| formula | space group | system | functional | remark | result | expt. |
|---|---|---|---|---|---|---|
| tetragonal SnAg8 | I4/mmm | (001)-oriented surface, film thickness 8.1 Å | PBEsol | doubtful | vacuum work function 4.47 eV | - |
| BeZnGe2As4 | I-42m | Sn substituting for As, 1 in 16 | HSE06 | - | calculated HOMO-LUMO gap 0.000 eV | - |
| hexagonal IrSc6As2 | P-62m | (10-10)-oriented surface, film thickness 6.3 Å | HSE06 | - | mean density of states in a window of roughly ±0.2 eV centred on E_F 0.640 states/eV per atom | - |
| NbTi2C3 | P-3m1 | (10-10) surface, 10.7 Å film | PBEsol | - | surface energy σ 3.97 J/m² | - |
| orthorhombic Mo3Nb2Ta | Amm2 | - | r2SCAN+SOC | - | mean density of states in a window of roughly ±0.2 eV centred on E_F 0.647 states/eV per atom | - |
| Mg2Cd3S2Se3 | Cm | (010) surface, 6.3 Å film | MS-B86bl | - | ionization potential 5.87 eV | - |
| trigonal GePbC | P-3m1 | (11-20)-oriented surface, film thickness 7.7 Å | r²SCAN | doubtful | mean density of states in a window of roughly ±0.2 eV centred on E_F 0.469 states/eV per atom | - |
| monoclinic Co2Ir3Ru2 | C2/m | (100)-oriented surface, film thickness 8.7 Å | r2SCAN+rVV10 | - | vacuum work function 4.87 eV | - |
| In5P4As | R-3m | - | PET-MAD-S 1.6 (machine-learned potential) | - | softest optical mode frequency at q = 0 (negative if unstable) 50.61 cm-1 | - |
| tetragonal Ir2BaBAs | I4mm | (100)-oriented surface, film thickness 9.9 Å | LDA | - | mean density of states in a window of roughly ±0.2 eV centred on E_F 0.435 states/eV per atom | - |
| CaBiSbO4 | Cm | - | r²SCAN | - | calculated E_g 2.39 eV | - |
| orthorhombic Sn2Pb3SeTe4 | Imm2 | (100)-oriented surface, film thickness 8.9 Å | HSE06 | - | calculated E_g 0.93 eV | - |
| monoclinic Sc8As4S3 | C2/m | neutral scandium vacancy (VSc) (next to 2 As and 3 S), 30-atom host supercell | r2SCAN+SOC | - | mean density of states in a window of roughly ±0.4 eV centred on E_F 0.372 states/eV per atom | - |
| antipolar orthorhombic zirconium oxide | - | (010)-oriented surface, film thickness 10.0 Å | r²SCAN | - | surface energy σ 1.86 J/m² | ZrO2 (amorphous): mean surface energy 0.5 J/m² (surface in air, drop solution calorimetry) |
| trigonal W2InScO8 | P-3m1 | neutral oxygen vacancy (VO) (1-fold site), supercell size: 36 atoms, reference: pure elements | MS-PBEl | doubtful: it includes the strain energy of another functional's geometry | formation energy 4.71 eV | - |
| triclinic Ga3AlY4O12 | P-1 | - | HSE06 | - | heat of formation -3.05 eV/atom | - |
| tetragonal Au3Hf2 | P4/nmm | (100)-oriented surface, film thickness 5.3 Å | HSE06 | doubtful: it includes the strain energy of another functional's geometry | surface energy σ 2.03 J/m² | - |
| cubic Bi3Ba | Pm-3m | (311)-oriented surface, film thickness 7.6 Å | HSE06 | doubtful | mean density of states in a window of roughly ±0.2 eV centred on E_F 0.416 states/eV per atom | - |
| trigonal Cd2Mg2S3Se | P3m1 | mercury substituting for cadmium (HgCd) (next to 1 S and 3 Se), site fraction 1/8 | r2SCAN+D3(BJ) | - | ΔE_sub 1.09 eV | - |
| triclinic Zn2Cu9Au3Ba6As10 | P1 | intermediate pair configuration | HSE06 | doubtful: it includes the strain energy of another functional's geometry | E_int of the pair (< 0 for attraction) 0.334 eV | - |
| A15 SnV3 | Pm-3n | platinum substituting for tin (Pt_Sn), site fraction 1/8 | r²SCAN | - | length of lattice vector a 4.915 Å; mean distance between the dopant and its 12 nearest neighbours 2.695 Å; relative variation of the volume per atom -1.226 % | - |
| tetragonal ThP2S6 | P42/m | - | r2SCAN+SOC | - | volume per atom 27.2 A^3/atom | - |
| monoclinic Fe2Te3Se | Pm | ruthenium substituting for iron (RuFe) (next to 2 Se and 4 Te), site fraction 1/8 | r²SCAN | - | length of lattice vector a 5.155 Å; unit cell dimension b 3.837 Å; length of lattice vector c 6.160 Å; mean distance between the dopant and its 6 nearest neighbours 2.582 Å; relative variation of the volume per atom 1.274 % | - |
| cubic potassium astatide | Fm-3m | - | HSE06 | - | length of lattice vector a 7.328 Å; D_calc 4.204 g/cc; mean distance to the closest neighbouring atom 3.664 Å; shortest nearest-neighbor distance 3.664 Å | - |